Calculations on N atoms randomly occupying interstitial sites in cubic CoSi [P213] (3.1 per 100 lattice sites, begun with parallel moments, atoms at rest, averaged over directions) with LDA + Kubo-Greenwood on PBEsol geometries (remark: not checked against measurements; unreliable and perhaps mostly an artifact, as the method gives even the perfect crystal a sizable resistivity; the host has few or slow carriers, so it may be off severalfold) yield a residual resistivity ρ_↑ of the spin channel parallel to the initial magnetic moments of 760 μΩ cm and a spin-down residual resistivity (spin antiparallel to the initial moments) of 760 μΩ cm.